DFT results

With r²SCAN on r²SCAN+rVV10 geometries, we obtain for a C atom (in C10H24MoN3; bonded to N and 3 C; one of 2 alike) of the adsorbed product of the step Si-H* + Mo(NtBu)2(NMe2)2 → Si-Mo(NtBu)2(NMe2)* + HNMe2 on Si(100)-(2×1) with two H atoms per dimer, one at each end (surface coverage 0.85 nm⁻²) (remark: the product may have lower forms) a Bader charge of C (ground state) of 0.45 e, a Bader charge of C (with the core hole, counting its charge) of -0.68 e, an adsorbate's gain of Bader electrons with the core hole (which overstates the charge transfer) of 0.23 and a range of the initial-state C 1s shifts over the like atoms (highest less lowest) of 0.12 eV.

Calculations on a C atom (bonded to 3 H and C; one of 6 alike) of gaseous triisopropoxooxovanadium (VO(OiPr)3) (free gas-phase molecule) with r²SCAN on r²SCAN+rVV10 geometries yield a Bader charge of C (ground state) of -0.02 e and a Bader charge of C (with the core hole, counting its charge) of -1.10 e.

With r²SCAN on r²SCAN+rVV10 geometries, we obtain for a C atom (in C4F2; bonded to F and 2 C) of reacted hexafluorobutadiene (split into C4F2 (on N and Ta) and 4 × F (on Ta)) on bare cubic TaN(100), distorted (coverage 0.65 per nm²) (remark: the thin slab distorts; the surface is metastable, as it has a lower form; other products may be lower) a Bader charge of C (ground state) of 0.53 e, a Bader charge of C (with the core hole, counting its charge) of -0.51 e and an adsorbate's gain of Bader electrons with the core hole (which overstates the charge transfer) of 1.00.

With r²SCAN on r²SCAN+rVV10 geometries, we obtain for a C atom (bonded to 2 H, C and Zn, and to Hf of the surface) of intact adsorbed ZnEt2 on bare monoclinic HfO2(-111) (coverage 0.76 per nm²) a Bader charge of C (ground state) of -0.42 e, a Bader charge of C (with the core hole, counting its charge) of -1.19 e and an adsorbate's gain of Bader electrons with the core hole (which overstates the charge transfer) of 0.19.

With r²SCAN on r²SCAN+rVV10 geometries, we obtain for a C atom (in C8H26N4Zr; bonded to 3 H and N; one of 8 alike) of reacted Zr(NMe2)4 (turned into C8H26N4Zr (with H2 from the slab, on O)) on a-SiO2 functionalized with OH at 4.1 groups/nm² (surface coverage 0.69 nm⁻²) (remark: one small patch, and a learned potential made the glass; the surface is metastable, as it has a lower form; other products may be lower) a Bader charge of C (ground state) of 0.35 e, a Bader charge of C (with the core hole, counting its charge) of -0.75 e, an adsorbate's gain of Bader electrons with the core hole (which overstates the charge transfer) of 0.10 and a range of the initial-state C 1s shifts over the like atoms (highest less lowest) of 0.53 eV.

Calculations on a C atom (bonded to 3 H and N; one of 8 alike) of intact adsorbed Zr(NMe2)4 on (2×2)-O_fcc/Ir(111) at θ_O = 0.25 (surface coverage 0.98 nm⁻²) with r²SCAN on r²SCAN+rVV10 geometries yield a Bader charge of C (ground state) of 0.28 e, a Bader charge of C (with the core hole, counting its charge) of -0.82 e, an adsorbate's gain of Bader electrons with the core hole (which overstates the charge transfer) of 0.51 and a range of the initial-state C 1s shifts over the like atoms (highest less lowest) of 0.46 eV.

Calculations on a C atom (bonded to H and 2 C, and to 3 Mo of the surface) of intact adsorbed CoCp2 on bare Mo(110) (coverage 0.89 per nm²) with r²SCAN on r²SCAN+rVV10 geometries (remark: partly dissociated, with a bond stretched by over 18%) yield a Bader charge of C (ground state) of -0.47 e, a Bader charge of C (with the core hole, counting its charge) of -1.24 e and an adsorbate's gain of Bader electrons with the core hole (which overstates the charge transfer) of 0.83.

With r²SCAN on r²SCAN+rVV10 geometries, we obtain for a C atom (bonded to 3 H and Pt; 5.5 Å above the adsorbate-free surface's top heavy atom; one of 2 alike) of intact adsorbed Pt(MeCp)Me3 on clean Si-Co-Si trilayer-terminated CoSi2(111) (surface coverage 0.91 nm⁻²) (remark: a charge-transfer final state, so the main line may lie higher) a Bader charge of C (with the core hole, counting its charge) of -1.04 e and an adsorbate's gain of Bader electrons with the core hole (which overstates the charge transfer) of 0.63.

With r²SCAN on r²SCAN+rVV10 geometries, we obtain for a C atom (bonded to 3 H and C; one of 2 alike) of intact adsorbed ZnEt2 on bare Al(111) (coverage 0.91 per nm²) (remark: at best metastable, as a reacted form is lower) a Bader charge of C (ground state) of 0.01 e, a Bader charge of C (with the core hole, counting its charge) of -1.08 e and an adsorbate's gain of Bader electrons with the core hole (which overstates the charge transfer) of 0.52.

Calculations on a C atom (bonded to 3 H and In; one of 2 alike) of gaseous chlorodimethylindium (InMe2Cl) (isolated molecule) with r²SCAN on r²SCAN+rVV10 geometries yield a Bader charge of C (ground state) of -0.35 e and a Bader charge of C (with the core hole, counting its charge) of -1.19 e.

Calculations on one C atom captured by the Sc monovacancy in scandium trialuminide in Pm-3m (C coordinated by 4 Al and 1 Sc) with r2SCAN meta-GGA yield a Bader charge of C of -3.08 e and a Bader volume of C of 20.7 Å³.

With r²SCAN on r²SCAN+rVV10 geometries, we obtain for a C atom (bonded to 2 O and C, and to N of the surface) of intact adsorbed CF3COOH on bare TiN(100) (coverage 0.86 per nm²) (remark: at best metastable, as a reacted form is lower) a Bader charge of C (ground state) of 1.49 e, a Bader charge of C (with the core hole, counting its charge) of 0.30 e and an adsorbate's gain of Bader electrons with the core hole (which overstates the charge transfer) of 0.96.